First-principles data

## P substituting for Si at the coincidence interface of C54 TiSi2(001) with bcc Ta(110), substituting for Si 3.2 Å from the interface plane, one solute atom per 1.18 nm², matched at 6:15 surface cells, rotated by 10.7°, Ta strained by 1.6% and 0.2%, with a the shortest axis and c the longest
r2SCAN results
remark: not checked against measurements; an idealized interface, with no sites tried inside the Ta
bulk-to-segregation-site energy difference for the solute, substitutional in bulk TiSi2 as reference (negative = exothermic segregation): -0.21 eV

## Ru substituting for Ti at the coincidence interface of C54 TiSi2(001) with two sheets of graphene, substituting on the most compressed Ti site, one solute atom per 0.59 nm², matched at 1:4 surface cells, rotated by 0.1°, graphene strained by -2.8% and -3.4%, with a the shortest axis and c the longest
r2SCAN+rVV10 results
remark: not checked against measurements; an idealized interface, with no sites tried inside the graphene
bulk-to-segregation-site energy difference for the solute, substitutional in bulk TiSi2 as reference (negative = exothermic segregation): 0.18 eV

## Al substitution for Si at the (101) TB of C54 TiSi2, one solute atom per 0.80 nm², with a the shortest axis and c the longest
PBEsol results
remark: not checked against measurements
min E_seg vs. substitutional solute in bulk TiSi2 (E_seg < 0: segregation favored): -0.26 eV